{"formula": "hexagonal GaTe", "sg": "P6_3/mmc", "case": "2D sheet, number of layers: 1", "xc": "MACE-MPA-0 (machine-learned potential)", "remark": "doubtful: it includes the strain energy of another functional's geometry", "energy of formation [eV/atom]": -0.41}
{"formula": "Co", "sg": "Fm-3m", "case": "(001) surface, 7.0 Å film", "xc": "revPBE", "remark": "doubtful: it includes the strain energy of another functional's geometry", "surface energy [J/m2]": 2.68, "measured": "Co (Fm-3m): mean surface energy = 2.282 J/m² (high temperature, near melting point)"}
{"formula": "cubic SrTiO3", "sg": "Pm-3m", "case": "La substituting for Sr, 1 in 8", "xc": "MACE-MPA-0 (machine-learned potential)", "substitution energy [eV]": -1.46}
{"formula": "ordered GaTe0.25Se0.5S0.25", "sg": "P3m1", "case": "Sb-for-Se substitution (SbSe) (site 1 of 2), 1 out of 8", "xc": "MACE-MPA-0+D3(BJ) (machine-learned potential)", "substitution energy [eV]": 1.58}
{"formula": "LiMgH3", "sg": "R3c", "case": "neutral Mg-site vacancy (VMg), relative to the pure elements, supercell of 70 atoms", "xc": "PET-OMat-S (machine-learned potential)", "defect formation energy [eV]": 4.06}
{"formula": "(001) YB12 surface", "sg": "Fm-3m", "case": "d_slab = 11.2 Å", "xc": "PET-OMAD-S (machine-learned potential)", "surface energy [J/m2]": 3.33}
{"formula": "BN", "case": "sheet", "xc": "MS2", "electron affinity [eV]": 0.98}
{"formula": "TiAs", "sg": "P63/mmc", "case": "(11-20) surface, 9.1 Å film", "xc": "DFT-PBE", "work function [eV]": 4.23}
{"formula": "(100) TiPdSi2 surface", "sg": "Pmn2_1", "case": "d_slab = 3.9 Å", "xc": "DFT-PBEsol", "surface energy [J/m2]": 1.48}
{"formula": "YNiAl", "sg": "P-62m", "case": "neutral Ni on the Al site (NiAl), relative to the pure elements, supercell of 27 atoms", "xc": "DFT-PBEsol", "defect formation energy [eV]": 0.85}
{"formula": "β-GaAlO3", "sg": "C2/m", "case": "neutral Ga vacancy, 30-atom cell", "xc": "DFT-PBE", "mean outward shift of the defect site's first shell of neighbours [Å]": 0.207, "largest shift of a host atom [Å]": 0.386}
{"formula": "Cu3TaSe3S", "sg": "R3m", "xc": "r2SCAN+rVV10", "remark": "doubtful: it includes the strain energy of another functional's geometry", "energy of formation [eV/atom]": -0.62}